H/Si(100)-(2×1) with H-Si-Si-H dimers, etch step (*Si)2(*SiH)CH + HCl(g) → (*Si)2CH2 + *SiHCl (HCl breaking the C-Si dimer bond; C in place of the reacting Si atom), 1.18 nm² cell; transition-state theory on HSE06-D3(BJ)//r2SCAN+rVV10 with a ωB97M-V cluster correction (remark: r2SCAN+rVV10 missed its lab check on barriers); log10 of the elementary-step rate per free surface site in s⁻¹ from the gas at p = 1 Torr and T = 25 °C: -24.4; log10 of the elementary-step rate per free surface site in s⁻¹ from the gas at p = 1 Torr and T = 250 °C: -12.6; log10 of the elementary-step rate per free surface site in s⁻¹ from the gas at p = 1 Torr and T = 600 °C: -6.1; log₁₀ of the surface reaction rate constant k (s⁻¹) from the adsorbed state at 25 °C: -19.3; log₁₀ of the surface reaction rate constant k (s⁻¹) from the adsorbed state at 250 °C: -5.8; log₁₀ of the surface reaction rate constant k (s⁻¹) from the adsorbed state at 600 °C: 1.4
a-Ga-Zn-O (cation ratio Ga:Zn = 1:1), Zn atom (bonded to 3 O; to 4 O without the defect; 2.94 Å from the defect) at an O vacancy holding two H (charge +2; as one H on metal and a hydroxyl; the missing O was bonded to 2 Ga and 2 Zn; nearest metals Ga at 1.8 Å, Zn at 2.6 Å, Zn at 2.9 Å, Ga at 3.0 Å and Zn at 3.1 Å); r²SCAN (remark: such values missed their lab check; a learned potential made the glass); electric quadrupole interaction constant C_Q(⁶⁷Zn): 46.9 MHz; quadrupolar asymmetry: 0.53
deprotonation of C3H8NO2⁺ to C3H7NO2 and H⁺ in aqueous solution, ligand, in any protonation state: L-alaninate; ωB97M-V/C-PCM//B3LYP-D4 with no outer waters and a literature proton hydration energy (remark: the same calculation in ωB97M-V/SMD missed its lab check); pK_a at 25 °C: 2.0
second transition state in the aqueous cleavage of the Si-Si bond of SiH(SiH3)2-SiH3 (a cluster model of silicon) by water (helped by H3PO4), 3 further explicit waters, etchant at 1 mol/L, associative path; at this point: Si-Si breaks and H transfer; ωB97M-V/SMD//B3LYP-D4; WBI of the Si–Si bond to the leaving group: 0.11; IAO charge on the central Si atom: 0.60 e; leaving-silicon IAO charge: -0.16 e
Pt (No. 225), in shear on (001) along [110], other stresses relaxed; RPBE (remark: sensitive to the electronic smearing; past the first instability in r2SCAN); τ_true(γ = 7%): 3.10 GPa; τ_true(γ = 10.5%): 3.86 GPa; τ_true(γ = 12.2%): 4.10 GPa; τ_true(γ = 14%): 4.25 GPa; τ_true(γ = 15.4%): 4.28 GPa; τ_true(γ = 17.5%): 4.19 GPa
low-density non-crystalline InGaZnO4 (mass density 5.53 g/cm³), Ga atom (bonded to 4 O; 3.38 Å from the defect) at interstitial H (charge +1; as a hydroxyl; nearest metals Ga at 2.3 Å, Ga at 2.3 Å, Zn at 2.5 Å, In at 2.9 Å and In at 3.0 Å); LAK on r2SCAN geometries (remark: such values missed their lab check; a learned potential made the glass; includes a lasting rearrangement of the glass); ⁷¹Ga NMR quadrupolar coupling parameter C_Q: 37.8 MHz
surface-bound C2H4 on silicon-terminated tetragonal WSi2(112); optB88-vdW//rev-vdW-DF2 (remark: the same calculation in rev-vdW-DF2 missed its lab check); adsorption energy E_ads (negative = bound): -1.36 eV; formation energy with CH4(g) and H2(g) as reference states: 0.95 eV
unimolecular decomposition of WCl3Br(g) to WCl3(g) and Br(g); ωB97M-V//ωB97X-D3(BJ) (remark: not checked against measurements); bond dissociation energy D_0: 3.10 eV